Calculated properties

## 2×1-reconstructed clean Si(001), reaction AsH2C(CH3)3(g) → AsHC(CH3)3* + H* (dissociative adsorption) at neighbouring atoms of two dimers in one row (bare Si and bare Si), in-plane supercell area 2.36 nm²
transition-state theory on RPBE//r2SCAN+rVV10 results
remark: r2SCAN+rVV10 missed its lab check on barriers; the path was followed in a higher electronic state
log10 of the rate constant of crossing the barrier in s⁻¹ (from the adsorbed state, 400 °C): 11.4
log10 of the rate constant of crossing the barrier in s⁻¹ (from the adsorbed state, 600 °C): 11.8
log10 of the rate constant of crossing the barrier in s⁻¹ (from the adsorbed state, 800 °C): 12.0
log10 of the rate constant of crossing the barrier in s⁻¹ (from the adsorbed state, 1000 °C): 12.1

## 4H-SiC(000-1) with bilayer-height steps and H termination away from the reaction site, reaction SiCl4(g) → SiCl3* + Cl* (dissociative adsorption) at two neighbouring atoms of a step's edge (bare Si and bare Si), in-plane supercell area 2.62 nm²
transition-state theory on r2SCAN+rVV10 results
remark: this method missed its lab check on barriers; a spin crossing wasn't calculated; its electronic state is in doubt
log10 of the rate constant of crossing the barrier in s⁻¹ (from the adsorbed state, 1100 °C): 10.9

## rebonded SB step model of otherwise clean Si(001)-(2 × 1), reaction H* + H* → H2(g) (recombinative desorption) at two neighbouring rebonded atoms at a step's foot (Ge-H and Ge-H), in-plane supercell area 4.73 nm²
transition-state theory on r2SCAN+rVV10 results
remark: this method missed its lab check on barriers; a structure isn't fully relaxed; the steps were kept buckled, though a level form with spins is lower in some methods
log10 of the rate constant of crossing the barrier in s⁻¹ (400 °C): 2.3
log10 of the rate constant of crossing the barrier in s⁻¹ (600 °C): 4.9
log10 of the rate constant of crossing the barrier in s⁻¹ (800 °C): 6.4
log10 of the rate constant of crossing the barrier in s⁻¹ (1000 °C): 7.5

## clean 2×1-reconstructed Si(001) surface with one Sn impurity just beneath the reaction site, reaction GeH4(g) → GeH3* + H* (dissociative adsorption) at the two atoms of one dimer (bare Si and bare Si), in-plane supercell area 2.36 nm²
transition-state theory on rev-vdW-DF2//r2SCAN+rVV10 results
remark: r2SCAN+rVV10 missed its lab check on barriers
log10 of the rate constant of crossing the barrier in s⁻¹ (from the adsorbed state, 800 °C): 10.7
log10 of the rate constant of crossing the barrier in s⁻¹ (from the adsorbed state, 1000 °C): 11.0

## α-cristobalite SiO2(101) with 4.9 single silanols per nm², reaction O-Si(SiCl3)Cl2* + H2O → O-Si(SiCl3)Cl(OH)* + HCl (co-reactant's ligand exchange; following O-H* + Si2Cl6 → O-Si(SiCl3)Cl2* + HCl; the grafted Si is bonded to one O of the surface; SiCl3 = trichlorosilyl), 1.63 nm² cell
transition-state theory on r2SCAN+rVV10 results
remark: this method missed its lab check on barriers
log10 of the rate constant of crossing the barrier in s⁻¹ (from the adsorbed state, 300 °C): 7.5
log10 of the rate constant of crossing the barrier in s⁻¹ (from the adsorbed state, 400 °C): 8.2

## β-Si3N4(0001) with 6.0 NH2 and 6.0 NH per nm², reaction N-H* + Zr(NEtMe)4 → N-Zr(NEtMe)3* + HNEtMe (first ligand exchange), 1.50 nm² cell
transition-state theory on rev-vdW-DF2//r2SCAN+rVV10 results
remark: r2SCAN+rVV10 missed its lab check on barriers
log10 of the rate constant of crossing the barrier in s⁻¹ (from the adsorbed state, 100 °C): 3.5
log10 of the rate constant of crossing the barrier in s⁻¹ (from the adsorbed state, 200 °C): 5.4
log10 of the rate constant of crossing the barrier in s⁻¹ (from the adsorbed state, 300 °C): 6.7
log10 of the rate constant of crossing the barrier in s⁻¹ (from the adsorbed state, 400 °C): 7.5

## H-covered Ge(001)-2×1, strained by +1.5% in its plane, reaction H* + H* → H2(g) (recombinative desorption; both atoms leave one Ge atom) with both atoms from the first of two neighbouring top atoms that aren't dimerised (GeH-H and GeH-H), 2.64 nm² cell
transition-state theory on RPBE//r2SCAN+rVV10 results
remark: r2SCAN+rVV10 missed its lab check on barriers
log10 of the rate constant of crossing the barrier in s⁻¹ (300 °C): 0.5
log10 of the rate constant of crossing the barrier in s⁻¹ (400 °C): 2.5
log10 of the rate constant of crossing the barrier in s⁻¹ (500 °C): 3.9

## clean GaN(10-10), reaction HfCl4 → HfCl3* + Cl* (dissociative adsorption), in-plane supercell area 0.99 nm²
transition-state theory on r2SCAN+rVV10 results
remark: this method missed its lab check on barriers
log10 of the rate constant of crossing the barrier in s⁻¹ (from the adsorbed state, 100 °C): 8.8
log10 of the rate constant of crossing the barrier in s⁻¹ (from the adsorbed state, 200 °C): 9.7
log10 of the rate constant of crossing the barrier in s⁻¹ (from the adsorbed state, 300 °C): 10.3
log10 of the rate constant of crossing the barrier in s⁻¹ (from the adsorbed state, 400 °C): 10.7